{"formula": "Ba3SrTa2O9", "sg": "P63/mmc", "xc": "HSE06 hybrid DFT", "net moment [μB/atom]": 0.00}
{"formula": "Nb2CBi2", "sg": "No. 166", "xc": "r²SCAN+D4", "net moment [μB/atom]": 0.00}
{"formula": "NiOsSb6", "sg": "No. 12", "xc": "r²SCAN+rVV10", "net moment [μB/atom]": 0.00}
{"formula": "Mg7In8MoF40", "sg": "No. 2", "xc": "r²SCAN0", "remark": "the magnetic order is undecided", "net moment [μB/atom]": 0.06}
{"formula": "Rh3Pb7", "sg": "Im-3m", "xc": "r2SCAN meta-GGA", "net moment [μB/atom]": 0.00}
{"formula": "Zn4SeS3", "sg": "No. 160", "xc": "r²SCAN+rVV10", "net moment [μB/atom]": 0.00}
{"formula": "ErNi4P2", "sg": "No. 136", "xc": "r2SCAN meta-GGA", "remark": "4f moments left out", "net moment [μB/atom]": 0.00}
{"formula": "LiSr17Cu18P18", "sg": "P3m1", "xc": "HSE06 hybrid DFT", "net moment [μB/atom]": 0.00}